DFT results

LaRu2GeN (space group Cmcm), (100) surface, 5.9 Å film; HSE; work function: 3.92 eV